| Compound | System | Method | Remark | Result |
|---|---|---|---|---|
| H3PO4-assisted hydrolysis of the Si–N bond of SiF2-NH in the SiF2NH(SiH2NH)3 ring (a silicon nitride cluster model) in aqueous solution | with 3 extra explicit water molecules and 1 M etchant, via an associative route other than the lowest route identified | ωB97M-V/SMD//B3LYP-D4 | this method missed its lab check; ωB97M-V's Si-N barriers are far below those from measured etch rates | Gibbs energy barrier at 25 °C (largest rise from the reactants or any minimum reached first) 47.0 kJ/mol |
| aqueous cleavage of the Si-O bond of SiF-O at a corner of the cube Si8O12, whose other corners bear H (a cluster model of SiO2) by acid hydrolysis with H3O⁺ | 1 M etchant, 3 more waters treated explicitly, associative channel | r2SCAN-D4/SMD//B3LYP-D4 | this method missed its lab check; probably too high, as the hydronium must stay beside the bond | Gibbs energy barrier at 25 °C (largest rise from the reactants or any minimum reached first) 102.3 kJ/mol; log10 of the Eyring rate per bond in s⁻¹ (25 °C, 1 mol/L of etchant) -5.1 |
| the aqueous cleavage of the Si-O bond of Si(OH)F2-OH by HF with HCl | 3 further explicit waters, etchant at 1 mol/L, its parts already together, associative path | LC-ωPBE-D3(BJ)/SMD//B3LYP-D4 | this method missed its lab check | Gibbs energy barrier at 25 °C (largest rise from the reactants or any minimum reached first) 45.1 kJ/mol; log10 of the Eyring rate per bond in s⁻¹ (25 °C, 1 mol/L of preassociated etchant) 4.9 |
| the aqueous cleavage of the Si-N bond of Si(NH2)3-NH2 (a cluster model of silicon nitride) by OH⁻ | 1 further explicit water, etchant at 1 mol/L, associative path | DLPNO-CCSD(T)/CBS//B3LYP-D4 plus ωB97M-V/SMD solvation | this method missed its lab check; with so few waters the barrier may be far off; ωB97M-V's Si-N barriers are far below those from measured etch rates | Gibbs energy barrier at 25 °C (largest rise from the reactants or any minimum reached first) 63.1 kJ/mol; log10 of the Eyring rate per bond in s⁻¹ (25 °C, 1 mol/L of etchant) 1.7 |
| H3PO4-assisted hydrolysis of the Si–H bond of the silicon cluster model Si(SiH3)F2-H in aqueous solution | 1 M etchant, 3 more waters treated explicitly, associative channel | ωB97M-V/C-PCM//B3LYP-D4 | this method missed its lab check | Gibbs energy barrier at 25 °C (largest rise from the reactants or any minimum reached first) 71.8 kJ/mol; log10 of the Eyring rate per bond in s⁻¹ (25 °C, 1 mol/L of etchant) 0.2 |
| the aqueous cleavage of the Si-Br bond of Si(SiH3)3-Br (a cluster model of silicon after a halogen's etch) by acid hydrolysis with H3O⁺ | no further explicit waters, etchant at 1 mol/L, direct path with no adduct | DLPNO-CCSD(T)/CBS//B3LYP-D4 plus ωB97M-V/SMD solvation | this method missed its lab check; with so few waters the barrier may be far off | Gibbs energy barrier at 25 °C (largest rise from the reactants or any minimum reached first) 213.5 kJ/mol; log10 of the Eyring rate per bond in s⁻¹ (25 °C, 1 mol/L of etchant) -24.6 |
| In–As bond cleavage in In(OH)2(H2O)-AsH2 (a cluster model of InAs) by OH⁻ in aqueous solution | 1 extra explicit H2O, etchant concentration 1 mol/L, hydrolytic mechanism | r2SCAN-D4/SMD//B3LYP-D4 | this method missed its lab check; the metal has fewer neighbors than in many solids, so may react far more easily than its film; the metal may hold too few waters; with so few waters the barrier may be far off; ωB97M-V's barriers on metals are below measured ones | Gibbs energy barrier at 25 °C (largest rise from the reactants or any minimum reached first) 104.9 kJ/mol; log10 of the Eyring rate per bond in s⁻¹ (25 °C, 1 mol/L of etchant) -5.6 |
| oxidation of the Si-Si bond in the silicon cluster model Si(SiH3)(OH)2-SiH3 by H2SO5 in aqueous solution | one-step oxidation mechanism, with 3 additional explicit waters, etchant as a preformed complex at 1 M | LC-ωPBE-D3(BJ)/SMD//B3LYP-D4 | this method missed its lab check | Gibbs energy barrier at 25 °C (largest rise from the reactants or any minimum reached first) 102.7 kJ/mol; log10 of the Eyring rate per bond in s⁻¹ (25 °C, 1 mol/L of preassociated etchant) -5.2 |
| breaking of the Si-O bond in SiF3-OAl(OH)3⁻ by OH⁻ in aqueous solution, with the anion as a cluster model of a silicate of Al | 1 M etchant, 3 more waters treated explicitly, associative channel | ωB97M-V/C-PCM//B3LYP-D4 | this method missed its lab check; continuum solvation is poor at so high a charge; the metal has fewer neighbors than in many solids, so may react far more easily than its film; the metal may hold too few waters; forms with a further bridge, which can be much lower, were left out | Gibbs energy barrier at 25 °C (largest rise from the reactants or any minimum reached first) 66.4 kJ/mol; log10 of the Eyring rate per bond in s⁻¹ (25 °C, 1 mol/L of etchant) 1.2 |
| aqueous cleavage of the Ge-Si bond of Ge(OH)-Si at a corner of a ten-atom cage cut from silicon and capped with H, as on a (111) face, with Si elsewhere (a cluster model of SiGe) by OH⁻ | 1 M etchant, 3 more waters treated explicitly, associative channel | r2SCAN-D4/SMD//B3LYP-D4 | this method missed its lab check; ωB97M-V's barriers for Ge and SiGe are far above those from measured etch rates | Gibbs energy barrier at 25 °C (largest rise from the reactants or any minimum reached first) 82.8 kJ/mol; log10 of the Eyring rate per bond in s⁻¹ (25 °C, 1 mol/L of etchant) -1.7 |
| Ge-Ge bond oxidation of GeH(GeH3)2-GeH3 (germanium cluster model) by H2O2 with F⁻ in aqueous solution | one-step oxidation mechanism, with 3 additional explicit waters, etchant as a preformed complex at 1 M | ωB97M-V/SMD//B3LYP-D4 | this method missed its lab check; ωB97M-V's barriers for Ge and SiGe are far above those from measured etch rates | Gibbs energy barrier at 25 °C (largest rise from the reactants or any minimum reached first) 164.1 kJ/mol; log10 of the Eyring rate per bond in s⁻¹ (25 °C, 1 mol/L of preassociated etchant) -16.0 |
| aq. HO2⁻ oxidation of Si(GeH3)(OH)2-GeH3 (Si-Ge bond, cluster model for SiGe) | microsolvated by 2 additional H2O, c(etchant) = 1 mol/L, oxidation in multiple steps | LC-ωPBE-D3(BJ)/SMD//B3LYP-D4 | this method missed its lab check; rough, as its top isn't a saddle; ωB97M-V's barriers for Ge and SiGe are far above those from measured etch rates | Gibbs energy barrier at 25 °C (largest rise from the reactants or any minimum reached first) 40.8 kJ/mol; log10 of the Eyring rate per bond in s⁻¹ (25 °C, 1 mol/L of etchant) 5.6 |
| hydrolytic cleavage of the silicon–oxygen bond of the SiO2 model compound Si(OSiH3)(OH)2-OH facilitated by aqueous H3PO4 | 1 M etchant, 3 more waters treated explicitly, associative channel | PBE0-D3(BJ)/SMD//B3LYP-D4 | this method missed its lab check | Gibbs energy barrier at 25 °C (largest rise from the reactants or any minimum reached first) 77.5 kJ/mol; log10 of the Eyring rate per bond in s⁻¹ (25 °C, 1 mol/L of etchant) -0.8 |
| NH3-assisted hydrolysis of the Si–H bond in Si(OH)3-H in aqueous solution | with 3 extra explicit water molecules and 1 M etchant, via an associative route other than the lowest route identified | PBE0-D3(BJ)/SMD//B3LYP-D4 | this method missed its lab check | Gibbs energy barrier at 25 °C (largest rise from the reactants or any minimum reached first) 73.7 kJ/mol |
| reaction of HF with GeH(SiH3)2–OH (model compound for SiGe) that cleaves the Ge–O linkage in aqueous solution | 1 M etchant, 3 more waters treated explicitly, associative channel | ωB97M-V/SMD//B3LYP-D4 | this method missed its lab check | Gibbs energy barrier at 25 °C (largest rise from the reactants or any minimum reached first) 61.8 kJ/mol; log10 of the Eyring rate per bond in s⁻¹ (25 °C, 1 mol/L of etchant) 2.0; log10 of the second-order Eyring rate constant per bond in L mol⁻¹ s⁻¹ (25 °C, dilute limit) 2.0 |
| the aqueous cleavage of the Si-O bond of Si(OH)3-OSi(OH)2F (a cluster model of SiO2) by H3PO4 | 3 further explicit waters, etchant at 1 mol/L, an alternative to the lowest path found, associative path | ωB97M-V/C-PCM//B3LYP-D4 | this method missed its lab check | Gibbs energy barrier at 25 °C (largest rise from the reactants or any minimum reached first) 88.4 kJ/mol |